Computed values

Compound & Symmetry & System & Theory & Remark & Result \\
\hline
bare Al(111) & - & ordered monolayer of the thiol C18H38S (R-SH → RS* + ½ H2, R = octadecyl), 3.63 molecules per nm², 1 per cell & BEEF-vdW on rev-vdW-DF2 geometries & not checked against measurements; a thicker slab binds a little more weakly & grafting energy per molecule from the vapour onto the ungrafted surface (favourable when negative) -2.35 eV \\
CH₃OH* dissociation to CH₂OH* + H* on PF₃/Rh(111) with 3.0 PF₃ species/nm² & - & slab area 1.01 × 10⁻¹⁴ cm² per cell & harmonic transition-state theory on rev-vdW-DF2 & this method missed its lab check on clean surfaces' barriers; any barrier to entering the layer is left out & base-10 logarithm of the reaction probability per incident gas molecule at 300 °C, if not blocked by the layer -2.3 \\
HfZrO₄ & Pc & Ga_Hf-W_Hf complex, polar orthorhombic phase, Hf and Zr in alternate (001) planes, charge -2, spin 3/2, about C1 symmetry, nucleus: O with 2 Zr at 2.11 to 2.23 Å, 1 W at 2.19 Å and 1 Hf at 2.26 Å, 2.19 Å from the atom with the most spin & r²SCAN on HSE06 geometries & - & ¹⁷O quadrupolar coupling constant CQ -1.90 MHz; Voronoi atomic spin population ρ 0.081 electrons \\
Ni(tmeda)Cl2 adsorbed on Ni/Si-terminated NiSi(111) precovered with 3.9 I per nm² & - & 1.54 nm² cell, tmeda: tetramethylethylenediamine & r²SCAN+rVV10//rev-vdW-DF2 & the same calculation in rev-vdW-DF2 missed its lab check on clean surfaces; it may split as it lands; may be bound too weakly, as this method favours another spin; it binds differently on the clean surface & adsorption energy relative to that on the clean surface (positive = destabilized) 0.81 eV \\
wurtzite ZnO & P6₃mc & Ag_Zn-V_O complex, charge +2, spin 1/2, about Cs symmetry, nucleus: Zn with 4 O at 1.95 to 2.00 Å, 3.07 Å from the atom with the most spin, mean of 2 alike & PBEsol on HSE06 geometries & - & CQ(⁶⁷Zn) -9.05 MHz; Voronoi atomic spin population ρ 0.010 electrons \\
amorphous In-Ga oxide (In:Ga = 1:5) & - & O atom (bonded to 1 In and 2 Ga; 3.51 Å from the defect) at interstitial H (charge -1; as H on metal; nearest metals Ga at 1.6 Å, Ga at 2.9 Å, In at 3.4 Å, In at 3.4 Å and Ga at 3.5 Å) & HSE06 on r²SCAN geometries & such values missed their lab check; a learned potential made the glass; usually not the lowest form at this charge & nuclear quadrupole coupling constant C_Q of ¹⁷O 5.53 MHz \\
amorphous In-Ga-Zn-O (In:Ga:Zn = 4:1:1) & - & In atom (neighbours O at 2.07, 2.14, 2.14, 2.17 and 2.26 Å; nearest metal In at 3.25 Å; 2.89 Å from the defect) at interstitial H (charge +1; as a hydroxyl; nearest metals Ga at 2.7 Å, In at 2.7 Å, In at 2.8 Å, In at 2.9 Å and In at 3.0 Å) & HSE06 on r²SCAN geometries & such values missed their lab check, which had only other elements; a learned potential made the glass; includes a lasting rearrangement of the glass & QCC C_Q for In-115 -274 MHz; EFG tensor asymmetry 0.79 \\
amorphous Ga-Zn oxide (Ga:Zn = 1:5) & - & O atom (bonded to 3 Zn; 2.91 Å from the defect) at an O vacancy holding one H (charge -1; as H on metal; the missing O was bonded to 4 Zn; nearest metals Zn at 1.6 Å, Zn at 1.8 Å, Zn at 1.8 Å, Zn at 2.5 Å and Zn at 3.4 Å) & DFT (r2SCAN) & not checked against measurements; a learned potential made the glass; metals trap two of the electrons, and in HSE06 such forms are almost never as stable as charge +1; without the cell's charged background, about 0.2 eV higher per unit of positive charge; with the core hole its sign may differ & initial-state O 1s core-level binding energy shift relative to the O average in the defect-free film -0.96 eV; initial-state O 1s core-level binding energy shift relative to the same atom in the defect-free structure -0.04 eV \\
HfC & Fm3̄m & V_C–F complex, F coordinated by 6 Hf & DFT (r2SCAN) & - & F vibrational energy ħω (lowest of three modes, frozen host lattice) 31 meV; energy quantum of the second-highest of the three localised fluorine vibrations with the host held fixed 31 meV; ħω_max of the three F modes (fixed host) 31 meV \\
AlAs & F-43m & in shear on (110) along [1-10], other stresses relaxed & DFT (r2SCAN) & - & true (Cauchy) shear stress when sheared by 42% 8.29 GPa; true (Cauchy) shear stress when sheared by 45.5% 8.52 GPa; true (Cauchy) shear stress when sheared by 49% 8.68 GPa; true (Cauchy) shear stress when sheared by 52.5% 8.41 GPa \\
a-InGaZnO₄ & - & reaction Ga-O + CH3OH → Ga-OCH3 + H-O of one molecule with one Ga-O bond, one representative 1.86 Å bond, the attacked gallium having 5 O neighbours and the leaving O having 2 Ga, 1 In and 1 Zn neighbours at 91°, 100° and 158° from the bond & r²SCAN on r²SCAN+rVV10 geometries & barely checked against measurements; a learned potential made the glass; other bonds change too; probably about 0.2 eV too low, to judge by coupled cluster on molecules; the search is unsure in glasses with a metal; the attacked bond doesn't fully break & reaction barrier measured from the molecule's most stable state beside the bond 0.77 eV \\
the aqueous cleavage of the Ge-Ge bond of Ge(OGeH3)2(GeH3)-GeH3 (a cluster model of germanium under its native oxide) by HF & - & 3 further explicit waters, etchant at 1 mol/L, associative path & LC-ωPBE-D3(BJ)/SMD//B3LYP-D4 & this method missed its lab check; no saddle was found, so a constrained structure stands in for it & Gibbs free energy ΔG at 25 °C of the second transition state, in which the Ge–Ge bond breaks, referenced to infinitely separated reactants 143.7 kJ/mol \\
Ge–O bond-breaking reaction between OH⁻ and GeF₃-OSi(OH)₃ (germanium silicate in the cluster approximation) under aqueous conditions & - & microsolvated by 3 extra waters, 1 mol/L etchant, associative route & r²SCAN-D4/SMD//B3LYP-D4 & this method missed its lab check & relative Gibbs energy of the pre-reactive complex (25 °C, separated reactants as zero) -34.3 kJ/mol; G(first intermediate, adduct) − G(separated reactants) at 25 °C -75.4 kJ/mol; ΔG(IM2) relative to isolated reactants (adduct, T = 25 °C) -140.1 kJ/mol; Gibbs energy of the third activated complex (Ge-O bond forming) minus the summed Gibbs energies of the individual reactants at 25 °C -118.8 kJ/mol; ΔG(INT3, adduct) vs. separated reactants at 25 °C -134.1 kJ/mol; ΔG(separated reactants → adduct Int4) at 25 °C -109.4 kJ/mol \\
ferroelectric orthorhombic HfO₂ & - & N_O-Hᵢ complex, charge -1, spin 1/2, on the O site with 3 Hf at a mean 2.10 Å, about C1 symmetry, nucleus: Hf with 7 O at 2.06 to 2.22 Å, 3.54 Å from the atom with the most spin & DD-PBE0 on HSE06 geometries & hardly checked against measurements for such a metal; this charge is never the stable one; the electron may be partly the host's own; the orbital term is left out, and may be large; the isotropic part lacks core polarization & ¹⁷⁷Hf isotropic hyperfine parameter a_iso 30.9 MHz; axial part (A∥ − A_iso)/2 of the ¹⁷⁷Hf hyperfine tensor -0.98 MHz \\
initially clean Mo(110) with 1.2 H atoms added per nm² & - & recoil ejection of MoH from the surface, kick along the outward normal to the group MoH as a whole with ligands that it shared with its neighbours, which has 10 Mo-Mo and 2 H-Mo bonds to the surface and whose Mo lies 1.11 Å below the highest atom, 0.84 nm² cell at 0 K & PBEsol on r²SCAN geometries & the same calculation in r2SCAN missed its lab check on differences between elements' cohesive energies & ΔE for removal of neutral MoH to infinity (all atoms frozen) 9.99 eV \\
IrAl & Pm3̄m & freestanding NW (wire axis ∥ [100], D = 2.44 nm), 104 atoms/cell, cell formula Al₅₂Ir₅₂, 300 K, I ∥ wire axis & RPBE on rescaled r²SCAN geometries & not checked against measurements & Sharvin conductance 30.4 G₀; ballistic conductance per unit area 0.493 ×10¹⁵ S/m²; per-area ballistic conductance ratio (G/A)/(G/A)_bulk 1.43; fraction of bulk conductivity at the same constant scattering time 1.08 \\
beta-Ga₂O₃ & - & Hf_Ga-Li_Ga complex, charge +1, spin 1, on the Ga site with 4 O at a mean 1.84 Å and the Ga site with 6 O at a mean 2.00 Å, about C1 symmetry, nucleus: Ga with 4 O at 1.82 to 1.89 Å, 3.55 Å from the atom with the most spin & DD-PBE0 on HSE06 geometries & the isotropic part lacks core polarization & isotropic hf interaction constant a of ⁶⁹Ga -40.4 MHz; dipolar hyperfine coupling T(⁶⁹Ga) (A∥ = A_iso + 2T) 0.69 MHz \\
α-Ge & - & Fᵢ, at the experimental lattice parameter, q = -1, point group Td & RPBE & the cell may be too small; may depend on the cell's size and k-points & mean F–Ge distance (defect F to 4 Ge neighbours) 2.433 angstrom \\
LaSi₂ & I4₁/amd & Siᵢ & DFT (PBEsol) & the same calculation in r2SCAN missed its lab check on diffusion in compounds; a lower path may exist & basal-plane migration barrier relative to the lowest metastable state on the path -0.32 eV; diffusion barrier along [001] with the lowest metastable state along the pathway as the energy zero 0.17 eV \\
ligand-exchange channel leading from SiH₂(CH₂CH₃)(N(CH₃)₂) + Zn(C₂H₅)₂ to SiH(CH₂CH₃)₂(N(CH₃)₂) + ZnH(C₂H₅) in the gas phase & - & - & ωB97M-V//ωB97X-D3(BJ) & not checked against measurements & enthalpy of reaction at 298 K -33.4 kJ/mol; reaction free energy ΔG at 100 °C and 1 bar -28.2 kJ/mol; reaction free energy ΔG at 200 °C and 1 bar -27.1 kJ/mol; reaction free energy ΔG at 300 °C and 1 bar -26.1 kJ/mol; reaction free energy ΔG at 400 °C and 1 bar -25.2 kJ/mol \\
surface reaction IrH(PF₃)₄_ads → Ir(PF₃)₄_ads + H_ads on Ir(111) with 5.0 × 10¹⁴ cm⁻² of preadsorbed O & - & slab area 1.61 × 10⁻¹⁴ cm² per cell & rev-vdW-DF2 & this method missed its lab check on clean surfaces' barriers; any barrier to entering the layer is left out; the saddle is mainly another motion than the bond's breaking & ETS − E(gas-phase reactant) -0.17 eV \\
a bilayer of GaSe-type GaInS2 (S-Ga-In-S from the bottom) on GaSe-type GaInS2 (S-In-Ga-S from the bottom) sliding from AbbA BccB to AbbA CaaC stacking & - & sites lettered from the bottom, anions in capitals & rev-vdW-DF2 & not checked against measurements & shear domain wall energy γDW from the Frenkel-Kontorova model 0.685 eV/nm; Frenkel-Kontorova tensile soliton energy 1.125 eV/nm; width of a tensile domain wall in the Frenkel–Kontorova model 5.94 nm \\
α-cristobalite SiO2(101) with 4.9 single silanols per nm² & - & C atom (in a molecule with no bond to the surface; bonded to 3 H and N; one of 6 alike) of intact adsorbed SiH(NMe2)3, coverage 0.61 per nm² & r²SCAN ΔSCF on r²SCAN+rVV10 geometries & not checked against measurements & C 1s core-electron binding energy shift (ΔCEBE) from C attached to 3 H and one N in gaseous (Me2N)3SiH -0.28 eV \\
substitutional titanium impurity at the Σ5 (310)[001] symmetric tilt grain boundary in face-centered cubic copper & - & 40-site bicrystal (narrowest width 3.6 Å, GBs 12 Å apart) with one Ti per 0.20 nm² of GB, stretched normal to the GB plane at 0 K with the lateral cell vectors frozen & RPBE & not checked against measurements; usually a few % past an instability & theoretical strength σth (maximum normal stress in tension) 16.7 GPa \\